Computed values

Calculations on [In(H2O)6]3+ (solvent: water) (octahedral, S = 0) with ωB97M-V/SMD//B3LYP-D4 with no outer waters yield an In IAO atomic charge of 1.79 e, an average intrinsic atomic orbital (IAO) charge per coordinated water molecule of 0.20 e and a max q_IAO(H) of 0.451 e.

With HSE06 on r2SCAN geometries, we obtain for GaN:Ge (P6₃mc) with [Ge] = 9.2×10²⁰ cm⁻³ (2.08% of Ga sites) (periodic neutral impurities, r2SCAN lattice of the undoped host, spin-orbit coupling neglected) (remark: this method missed its lab check) a theoretical energy gap change due to doping, between the band edges of host character of -0.127 eV.

Calculations on V_{Zr} in zirconium monosilicide in Cmcm with PBEsol + dilute-defect thermodynamics with r2SCAN vibrations (remark: the same calculation in r2SCAN missed its lab check on diffusion in compounds) yield a lg cd at thermal equilibrium, 400 °C, stoichiometric material, cd per lattice site of -17.7, a log10 of the equilibrium defect site fraction (per lattice site) at 400 °C, 0.2 at.% Si excess of -9.0 and a log10 of the equilibrium defect site fraction (per lattice site) at 400 °C, 0.2 at.% Zr excess of -33.1.

Calculations on monoclinic (P21/c) ZrO2 with Ge on 18.8% of the cation sites (stress-free, one quasi-random Zr26Ge6O64 cell) with r2SCAN+rVV10 (remark: the monoclinic phase is strongly distorted) yield a CN_eff(Ge) of 5.0, a mean bond length of germanium atoms of 1.878 Å, a CN_eff(Zr) of 6.2, a mean bond length of zirconium atoms of 2.115 Å, a CN_eff(O) of 2.8 and a mean bond length of oxygen atoms of 2.054 Å.

With transition-state theory on ωB97M-V//r2SCAN+rVV10 with a CCSD(T) cluster correction, we obtain for the reaction N-H* + AlMe2(OiPr) → N-AlMe(OiPr)* + CH4 (first ligand exchange) on β-Si3N4(0001) with mixed NH2 (6.0 per nm²) and NH (6.0 per nm²) termination (A = 1.50 nm² per surface cell) (remark: r2SCAN+rVV10 missed its lab check on barriers) a log10 k_ads→TS (k in s⁻¹) at 100 °C of -7.0, a log10 k_ads→TS (k in s⁻¹) at 200 °C of -2.8, a log10 k_ads→TS (k in s⁻¹) at 300 °C of -0.1 and a log10 k_ads→TS (k in s⁻¹) at 400 °C of 1.9.

With r2SCAN+rVV10, we obtain for a C atom (in C2H4O; bonded to 3 H and C) of reacted MeCHO (turned into C3H7O (with CH3 from the slab, on Si)) on α-cristobalite SiO2 (101) with a trimethylsiloxy grafting density of 2.4 nm⁻² and a surface OH density of 2.4 nm⁻² (coverage 0.61 × 10¹⁴ cm⁻²) (remark: one of several forms of this termination; other products may be lower) a C–H bond length of 1.09 Å, a C–C bond length of 1.52 Å and a z coordinate relative to the highest non-hydrogen atom of the slab without adsorbate of 0.8 Å.

With r²SCAN, we obtain for interstitial hydrogen in amorphous indium gallium zinc oxide (In:Ga:Zn = 1:1:2) (charge +1, H bonded to an O whose neighbours are Zn at 1.98 Å, In at 2.19 Å, In at 2.53 Å, next O at 2.46 Å from the H) (remark: a learned potential made the glass; this method's wavenumbers just missed their lab check) an O-H stretching vibration wavenumber without anharmonic correction of 3684 1/cm, a d_O-H of 0.970 Å and a Bader charge of H of 0.58 e.

With ωB97M-V/SMD//B3LYP-D4 with 12 explicit outer waters, we obtain for [TaO(C2H4NO2)(OH)3]⁻ dissolved in water (octahedral, singlet, ligand bound by 1 amine N and 1 carboxyl O; ligand, in any protonation state: glycinate) a total intrinsic atomic orbital (IAO) charge on the outer waters of -0.29 e.

Calculations on the N_{O}–V_{Ga} center in β-gallium oxide (charge +3, spin 1/2, on the Ga site with 4 O at a mean 1.84 Å and the O site with 3 Ga at a mean 1.91 Å, about Cs symmetry, nucleus: O with 1 N at 1.33 Å and 1 Ga at 1.98 Å, 1.33 Å from the atom with the most spin, mean of 2 alike) with HSE yield a net p-electron spin within the atom's projector augmented-wave sphere of 0.121 electrons.

With rev-vdW-DF2, we obtain for the surface reaction CH3NCH_ads → CH3N_ads + CH_ads on RuAl(100), Al termination a stretched C-N bond length in the TS geometry (bond breaking) of 2.30 Å, a ν_imag of the transition state (magnitude, slab frozen) of 288 1/cm, a Bader charge on the adsorbate in the transition state (net) of -2.64 e and a zero-point energy contribution to the forward activation barrier of -0.15 eV.

With r²SCAN, we obtain for a Zn atom (neighbours O at 1.95, 1.96 and 1.97 Å; nearest metal Zn at 2.69 Å; 1.88 Å from the defect) with the most spin in its sphere at an O vacancy (charge +1; the missing O was bonded to 3 In and 1 Zn; nearest metals Zn at 1.9 Å, In at 2.1 Å, In at 2.2 Å, In at 2.8 Å and Zn at 3.0 Å) in non-crystalline In–Ga–Zn oxide with [In]:[Ga]:[Zn] = 5:1:3 (remark: not checked against measurements; a learned potential made the glass; it may ionize in a larger cell; the isotropic part lacks core polarization; this form is never the stable one in HSE06) an isotropic value of the ⁶⁷Zn hyperfine A tensor of 246 MHz, a ⁶⁷Zn HFC tensor principal value of least magnitude of 237 MHz, a zinc-67 principal hyperfine parameter A of intermediate magnitude of 240 MHz and a largest-magnitude principal value of the ⁶⁷Zn hyperfine tensor of 262 MHz.

With RPBE, we obtain for S substituting for Ni at the metastable form of the coincidence interface of Si-terminated NiSi2(111) with O-terminated α-quartz SiO2(0001) (one solute atom per 0.88 nm², matched at 7:4 surface cells, rotated by 19.1°, SiO2 strained by 2.4% and 2.4%) (remark: the same calculation in r2SCAN missed its lab check; an idealized interface, with no sites tried inside the SiO2; the partner has distorted; the clean interface may be only metastable; the fracture surfaces are metastable; the conductor would break within itself first; the bare oxygen-rich face may have a lower form) a Rice-Wang change in work of separation per solute atom, solute on the NiSi2 fracture surface (negative if embrittling) of -1.69 eV.